DFT results

BEEF-vdW predicts that the (100) surface of Pt4Pd3 (space group Immm) (6.9 Å film) has a density of states N(E) averaged over approximately EF ± 0.2 eV of 1.862 states/eV per atom. DFT-r2SCAN predicts that the (100) surface of Cu3SbTe4 (space group I-42m) (15.1 Å film) has a density of states N(E) averaged over approximately EF ± 0.2 eV of 0.493 states/eV per atom. HSE12 predicts that a (11-20)-oriented In2ZnIr surface (space group P63/mmc, no. 194) (11.1 Å thin film) has a density of states N(E) averaged over approximately EF ± 0.2 eV of 0.273 states/eV per atom. HISS gives a (10-10)-oriented PtHf6Se2 surface (space group P-62m, no. 189) (12.8 Å thin film) a density of states N(E) averaged over approximately EF ± 0.2 eV of 0.512 states/eV per atom.